When hexagonal Zr3In3Al2 (space group P-62m) is calculated with SevenNet-l3i5 (machine-learned potential) (remark: doubtful: it relaxed to a cell whose proportions differ from the given one's by over 8%), the polycrystalline shear modulus in the Voigt-Reuss-Hill approximation is 32.60 GPa, the Young's modulus E in the Hill approximation is 87.30 GPa, the C11 is 141.2 GPa, the C12 is 60.80 GPa, the C13 is 81.21 GPa and the C33 is 95.18 GPa.

When trigonal Ti2Ta4CN5 (space group P3m1) is calculated with PET-OMat-S (machine-learned potential), the polycrystalline shear modulus in the Voigt-Reuss-Hill approximation is 174.3 GPa, the Young's modulus E in the Hill approximation is 436.1 GPa, the C11 is 546.8 GPa, the C12 is 155.9 GPa, the C13 is 131.0 GPa and the C33 is 708.7 GPa.

When tetragonal ordered GaP0.8As0.2 (space group I-4m2) is calculated with PET-OMAD-S (machine-learned potential), the polycrystalline shear modulus in the Voigt-Reuss-Hill approximation is 43.80 GPa, the Young's modulus E in the Hill approximation is 110.1 GPa, the C11 is 142.6 GPa, the C12 is 28.06 GPa, the C13 is 55.41 GPa and the C33 is 114.6 GPa.

We ran PET-OMAD-S+D3(BJ) (machine-learned potential) on monoclinic ordered SrBr1.75Cl0.25 (space group Pm) and found that its polycrystalline shear modulus in the Voigt-Reuss-Hill approximation is 10.61 GPa, its Young's modulus E in the Hill approximation is 27.70 GPa, its highest Gamma-point phonon wavenumber of the calculated cell is 183.4 1/cm, its formation energy referenced to the Pnma phases of SrBr2 and SrCl2 is 3.876 meV per atom, its isotropic Poisson ratio (VRH) is 0.305 and its longitudinal sound velocity vl (polycrystalline) is 3.018 km s⁻¹.